Computed values

Task: estimate the r²SCAN+rVV10 result for a film of MnBi(101̄0) [P6₃/mmc] on Ca₂Si(011) [Pnma] (remark: this method failed a lab check: work of separation).
Answer: ideal work of separation 1.19 J/m2

Q: What does r²SCAN+rVV10 give for F-43m InP(110) on P42/nmc HfO2(100)?
A: The ideal work of separation is 0.630 J/m2, the shortest interfacial contact distance is 2.07 Å and the interface dipole is 1.49 eV.

Q: What does r²SCAN+rVV10 give for a film of TiN(100) [Fm3̄m] on CaNb₂O₄(100) [Pbcm] (remark: this method failed a lab check: work of separation)?
A: The ideal work of separation is 1.21 J/m2.

Task: estimate the r²SCAN+rVV10 result for a film of Ta₂N(112̄1̄) [P3̄1m] on Cr₂AlC(0001) [P6₃/mmc].
Answer: ideal work of separation 4.89 J/m2, shortest interfacial contact distance 2.16 Å and work function difference (film minus the substrate) -0.364 eV

Q: What does r²SCAN+rVV10 give for a film of InSe(0001) [R3m] on CuInSe₂(101) [I4̄2d]?
A: The ideal work of separation is 0.189 J/m2, the shortest interfacial contact distance is 3.43 Å and the interface dipole is 0.00249 eV.

Task: estimate the r²SCAN+rVV10 result for a film of K₂Se(110) [Fm3̄m] on Ge(110) [Fd3̄m], fit 3.
Answer: ideal work of separation 0.706 J/m2, shortest interfacial contact distance 2.48 Å and interface dipole -2.42 eV

Q: What does r²SCAN+rVV10 give for a film of Co₂FeAl(111) [Fm3̄m] on Bi(0001) [R3̄m]?
A: The ideal work of separation is 1.81 J/m2, the shortest interfacial contact distance is 2.63 Å and the work function difference (film minus the substrate) is -0.160 eV.

Task: estimate the r²SCAN+rVV10 result for F-43m ZnTe(110) on Fm-3m BaF2(110).
Answer: ideal work of separation 0.570 J/m2, shortest interfacial contact distance 2.05 Å and interface dipole 1.81 eV

Task: estimate the r²SCAN+rVV10 result for Pnma PdSi(101) on R-3c Ga2O3(0001) (remark: this method failed a lab check: work of separation).
Answer: ideal work of separation 1.15 J/m2

Task: estimate the r²SCAN+rVV10 result for a film of CrB(010) [Cmcm] on V₃Ge(100) [Pm3̄n].
Answer: ideal work of separation 4.83 J/m2, shortest interfacial contact distance 2.15 Å and work function difference (film minus the substrate) 0.757 eV

Q: What does r²SCAN+rVV10 give for a film of La₂Hf₂O₇(110) [Fd3̄m] on Cs₂ZrCl₆(110) [Fm3̄m]?
A: The ideal work of separation is 0.515 J/m2, the shortest interfacial contact distance is 3.04 Å and the interface dipole is -0.290 eV.

Task: estimate the r²SCAN+rVV10 result for a film of Cu(100) [Fm3̄m] on ScNbO₄(010) [P2/c] (remark: this method failed a lab check: work of separation).
Answer: ideal work of separation 1.05 J/m2

Task: estimate the r²SCAN+rVV10 result for a film of Cs₂HgO₂(001) [I4/mmm] on InAs(110) [F4̄3m], fit 2.
Answer: ideal work of separation 0.160 J/m2, shortest interfacial contact distance 3.82 Å and interface dipole -1.04 eV

Q: What does r²SCAN+rVV10 give for P4/mmm NbRu(110) on Fm-3m Au(111)?
A: The ideal work of separation is 3.40 J/m2, the shortest interfacial contact distance is 2.69 Å and the work function difference (film minus the substrate) is -0.643 eV.

Task: estimate the r²SCAN+rVV10 result for a film of Th(100) [Fm3̄m] on NiSi(001) [Pnma].
Answer: ideal work of separation 3.81 J/m2, shortest interfacial contact distance 2.82 Å and work function difference (film minus the substrate) -1.09 eV

Q: What does r²SCAN+rVV10 give for a film of Na(100) [Im3̄m] on LaS(100) [Fm3̄m]?
A: The ideal work of separation is 0.632 J/m2, the shortest interfacial contact distance is 2.74 Å and the work function difference (film minus the substrate) is 0.581 eV.

Q: What does r²SCAN+rVV10 give for Pnma Cs2S(101) on R-3m Bi2Se3(0001)?
A: The ideal work of separation is 0.249 J/m2, the shortest interfacial contact distance is 3.38 Å and the interface dipole is -2.19 eV.

Task: estimate the r²SCAN+rVV10 result for a film of Ta(110) [Im3̄m] on CdGeAs₂(110) [I4̄2d] (remark: this method failed a lab check: work of separation).
Answer: ideal work of separation 2.97 J/m2

Task: estimate the r²SCAN+rVV10 result for Fm-3m Yb(100) on Fm-3m Ca(100).
Answer: ideal work of separation 1.24 J/m2, shortest interfacial contact distance 3.78 Å and work function difference (film minus the substrate) -0.136 eV

Q: What does r²SCAN+rVV10 give for a film of GeTe(110) [Fm3̄m] on CuInSe₂(110) [I4̄2d]?
A: The ideal work of separation is 0.654 J/m2, the shortest interfacial contact distance is 2.75 Å and the interface dipole is -0.255 eV.

Task: estimate the r²SCAN+rVV10 result for a film of Ca₂Ge(100) [Pnma] on OsSb₂(110) [Pnnm].
Answer: ideal work of separation 1.58 J/m2, shortest interfacial contact distance 2.79 Å and interface dipole -2.11 eV

Q: What does r²SCAN+rVV10 give for P-4m2 InGaP2(100) [zincblende (110)] on Fm-3m NaBr(100)?
A: The ideal work of separation is 0.238 J/m2, the shortest interfacial contact distance is 3.01 Å and the interface dipole is 0.493 eV.

Q: What does r²SCAN+rVV10 give for Co(0001) on SnO2(101) (rutile structure) (remark: this method failed a lab check: a work of adhesion's change between two substrates)?
A: The ideal work of separation is 2.38 J/m2, the effective work of adhesion min(W_sep, 2γ_metal) is 2.38 J/m2 and the equilibrium wetting angle θ_eq is 93.9 °.

Task: estimate the r²SCAN+rVV10 result for P63mc CdSe(10-10) on Fm-3m SrSe(100).
Answer: ideal work of separation 0.447 J/m2, shortest interfacial contact distance 2.74 Å and interface dipole 1.53 eV